One triplet O2 molecule in amorphous SiO2 (at one cell's lowest site, centred 3.18 Å from the nearest atom of the undisturbed glass, closest contact O to O 3.11 Å) was studied in PBE0-D3(BJ) on r²SCAN+rVV10 geometries (remark: not checked against measurements; a learned potential made the glass; the search can miss sites where the gas takes an electron or reacts), where its gas insertion energy E_ins (w.r.t. the free gas, negative for binding) equals -0.26 eV. Within optB86b-vdW on r²SCAN geometries, a Nb dopant on a Sc site (NbSc) in cubic scandium trialuminide [Pm-3m] (remark: not checked against measurements) is found to have a defect formation energy of dissolved Nb, chemical potentials fixed by bulk Nb and bulk Sc of 0.80 eV. Within RPBE on r²SCAN geometries, Pt on C's site in TiC [Fm-3m] (rich limits set by the pure elements or spontaneous vacancies, ignoring other compounds) (remark: not checked against measurements) is found to have a solution energy of Pt under Ti-rich conditions, relative to bulk Pt of 3.99 eV and a solution energy of Pt under C-rich conditions, relative to bulk Pt of 4.49 eV. Within DFT-r2SCAN, interstitial Cu in amorphous Al3O3N (charge -1, Fermi level at mid-gap, mean over cells' lowest sites) (remark: not checked against measurements; a learned potential made the glass) is found to have a solution energy referenced to bulk Cu of 3.52 eV and a solution energy relative to an isolated Cu atom of -0.37 eV. Within DFT-r2SCAN, the V_Si–C complex in cubic trinickel silicide [Pm-3m] (C next to 4 Ni, including the vacancy's formation, C taken from CH4 with release of H2, removed Si referred to the pure element) (remark: not checked against measurements) is found to have a solution energy E_sol excluding zero-point energy of 5.74 eV and a solution energy E_sol including zero-point energy of 5.16 eV. The V_Ir–O complex in orthorhombic iridium monosilicide [Pnma] (O next to 2 Si and 1 Ir, including the vacancy's formation, O taken from O2 gas, removed Ir referred to the pure element) was studied in PBEsol on rescaled r²SCAN geometries (remark: not checked against measurements), where its solution energy E_sol excluding zero-point energy equals -0.37 eV and its solution energy including r2SCAN zero-point energy equals -0.33 eV. Within r²SCAN on r²SCAN+rVV10 geometries, one He atom in amorphous HfSiO4 (at one cell's lowest site, centred 3.15 Å from the nearest atom of the undisturbed glass, closest contact He to O 3.15 Å) (remark: not checked against measurements; a learned potential made the glass) is found to have a gas insertion energy E_ins (w.r.t. the free gas, negative for binding) of -0.01 eV. Within r²SCAN on r²SCAN+rVV10 geometries, one CO2 molecule in B- and P-doped silica glass with B:P:Si = 3:2:14 (simulated as Si28B6P4O75) (at one cell's lowest site, centred 2.8 Å from the nearest atom of the undisturbed glass, closest contact O to O 2.78 Å) (remark: not checked against measurements; the glass is a bond-switching model) is found to have a gas insertion energy E_ins (w.r.t. the free gas, negative for binding) of -0.10 eV. A Ru dopant on a C site (RuC) in cubic tantalum carbide [Fm-3m] (rich limits set by the pure elements or spontaneous vacancies, ignoring other compounds) was studied in RPBE on r²SCAN geometries (remark: not checked against measurements), where its solution energy of Ru under Ta-rich conditions, relative to bulk Ru equals 4.98 eV and its solution energy of Ru under C-rich conditions, relative to bulk Ru equals 5.39 eV. an extra Mo atom in amorphous Ga2O3 (charge +4, Fermi level at mid-gap, mean over cells' lowest sites) was studied in PBEsol on r²SCAN geometries (remark: not checked against measurements; a learned potential made the glass), where its solution energy referenced to bulk Mo equals -1.95 eV and its solution energy relative to an isolated Mo atom equals -9.07 eV. Within PBE0-D3(BJ) on r²SCAN+rVV10 geometries, one He atom in p-OSG (SiCOH) with 2 CH3 per 3 Si (cell composition Si27C18O45H54) (at one cell's lowest site, centred 2.83 Å from the nearest atom of the undisturbed glass, closest contact He to H 2.83 Å) (remark: not checked against measurements; the glass is a bond-switching model) is found to have a gas insertion energy E_ins (w.r.t. the free gas, negative for binding) of -0.04 eV. Within DFT-r2SCAN, C bound to a monovacancy in hexagonal ruthenium [P63/mmc] (C next to 5 Ru, including the vacancy's formation, C taken from CH4 with release of H2) (remark: not checked against measurements) is found to have a solution energy E_sol excluding zero-point energy of 4.84 eV and a solution energy E_sol including zero-point energy of 4.27 eV. One HF molecule in amorphous SiOCN with 11% H (modelled as Si40O40N18C10H14) (at one cell's lowest site, centred 2.18 Å from the nearest atom of the undisturbed glass, closest contact H to O 1.50 Å) was studied in r²SCAN+rVV10 (remark: not checked against measurements; the glass is a bond-switching model; for the intact gas, which may also react with the glass), where its gas insertion energy E_ins (w.r.t. the free gas, negative for binding) equals -0.78 eV and its zero-point correction to the dissolution energy equals 0.07 eV. Within r²SCAN+rVV10, one CH4 molecule in amorphous SiCN:H dielectric whose H atomic fraction is 21% (represented by Si46N32C26H28) (at one cell's lowest site, centred 1.74 Å from the nearest atom of the undisturbed glass, closest contact H to H 2.13 Å) (remark: not checked against measurements; the glass is a bond-switching model; bonds of the glass change; for the intact gas, which may also react with the glass; counted from a lower form of the glass) is found to have a gas insertion energy E_ins (w.r.t. the free gas, negative for binding) of -0.33 eV and a zero-point correction to the dissolution energy of 0.05 eV. An interstitial B atom (B_{i}) in cubic cobalt aluminide [Pm-3m] (most stable site, B next to 2 Co and 4 Al, B taken from B2H6 with release of H2) was studied in r²SCAN+rVV10 on rescaled r²SCAN geometries (remark: not checked against measurements; run without spin, though r2SCAN would give the crystal moments), where its solution energy E_sol excluding zero-point energy equals 3.52 eV and its solution energy including r2SCAN zero-point energy equals 3.22 eV. Pt on Ti's site in Ti5Si3 [P63/mcm] (the lowest of the inequivalent sites) was studied in PBEsol on r²SCAN geometries (remark: not checked against measurements; a lower electronic state may exist), where its defect formation energy of dissolved Pt, chemical potentials fixed by bulk Pt and bulk Ti equals 0.33 eV.